First-principles data

Within RPBE, a (001) slab of ordered Hf0.8Zr0.2N (space group I4/m, #87) (remark: on (001), N next to Hf, H to Hf and N) is found to have a RPBE energy barrier for dissociative chemisorption of NH3(g) of 0.32 eV, a RPBE energy barrier for NH3 dissociation from the molecularly adsorbed state of 0.93 eV and a DFT-RPBE transition state energy for dissociative chemisorption of NH3 of 0.32 eV.

Within RPBE, a (001) slab of Ba4Mg (space group I4/mmm, #139) (remark: on the second side of (001), next to Ba) is found to have a RPBE energy barrier for dissociative chemisorption of NH3(g) of 0.72 eV, a RPBE energy barrier for NH3 dissociation from the molecularly adsorbed state of 1.14 eV, a DFT-RPBE transition state energy for dissociative chemisorption of NH3 of 0.721 eV and a RPBE dissociative adsorption energy of NH3 (adjacent fragments) of -1.54 eV.

Within RPBE, a (10-11) slab of hexagonal MoP (remark: on the Mo side of (10−11), nearest to Mo) is found to have a RPBE energy barrier for dissociative chemisorption of NH3(g) of 0.41 eV, a RPBE energy barrier for NH3 dissociation from the molecularly adsorbed state of 1.12 eV, a DFT-RPBE transition state energy for dissociative chemisorption of NH3 of 0.41 eV and a RPBE dissociative adsorption energy of NH3 (adjacent fragments) of -1.29 eV.

Within RPBE, a (0001) slab of Fe4CoGe2 (space group R-3m, #166) (remark: on (0001), nearest to Co) is found to have a RPBE energy barrier for dissociative chemisorption of NH3(g) of 0.87 eV, a RPBE energy barrier for NH3 dissociation from the molecularly adsorbed state of 1.51 eV, a DFT-RPBE transition state energy for dissociative chemisorption of NH3 of 0.87 eV and a RPBE dissociative adsorption energy of NH3 (adjacent fragments) of 0.33 eV.

Within RPBE, a (110) slab of Na15Ge4 (space group I-43d, #220) (remark: on the first side of (110), N next to Na, H to Ge and Na) is found to have a RPBE energy barrier for dissociative chemisorption of NH3(g) of 0.54 eV, a RPBE energy barrier for NH3 dissociation from the molecularly adsorbed state of 1.01 eV and a DFT-RPBE transition state energy for dissociative chemisorption of NH3 of 0.536 eV.

A (100) slab of spinel CuZr2S4 was studied in RPBE (remark: on the second side of (100), N next to Zr, H to S), where its RPBE energy barrier for dissociative chemisorption of NH3(g) equals 0.64 eV, its RPBE energy barrier for NH3 dissociation from the molecularly adsorbed state equals 1.43 eV, its DFT-RPBE transition state energy for dissociative chemisorption of NH3 equals 0.644 eV and its RPBE dissociative adsorption energy of NH3 (adjacent fragments) equals 0.36 eV.

The (001) surface of Y4ZrN5 (space group I4/m) was studied in RPBE (remark: on (001), nearest to N and Y), where its RPBE energy barrier for dissociative chemisorption of NH3(g) equals 0.12 eV, its RPBE energy barrier for NH3 dissociation from the molecularly adsorbed state equals 0.53 eV, its DFT-RPBE transition state energy for dissociative chemisorption of NH3 equals 0.12 eV and its RPBE dissociative adsorption energy of NH3 (adjacent fragments) equals -0.42 eV.

A (001) slab of TiNbB2 (space group Amm2, #38) was studied in RPBE (remark: on the Nb side of (001), with the saddle 0.10 eV below the gas), where its RPBE energy barrier for dissociative chemisorption of NH3(g) equals 0.00 eV.